compound & symmetry & method & result \\
\hline
Cs$_4$TlPb$_3$F$_{12}$ & Im$\bar{3}$m & DFT (r2SCAN) & mean Bader basin volume (Cs) 37.5 Å³; mean Bader basin volume (Tl) 21.3 Å³; mean Bader basin volume (Pb) 20.5 Å³; mean Bader basin volume (F) 17.5 Å³ \\
NpSeBr$_9$ & P2$_1$/m & r²SCAN+rVV10 & mean Bader basin volume (Np) 18.2 Å³; mean Bader basin volume (Se) 17.6 Å³; mean Bader basin volume (Br) 36.6 Å³ \\
La$_4$BiSeS$_2$ & P2/m & r²SCAN+rVV10 & mean Bader basin volume (La) 23.6 Å³; mean Bader basin volume (Bi) 42.4 Å³; mean Bader basin volume (Se) 34.1 Å³; mean Bader basin volume (S) 29.1 Å³ \\
Sc$_4$Pt$_9$Al$_{24}$ & P$\bar{1}$ & DFT (r2SCAN) & mean Bader basin volume (Sc) 12.1 Å³; mean Bader basin volume (Pt) 38.5 Å³; mean Bader basin volume (Al) 8.9 Å³ \\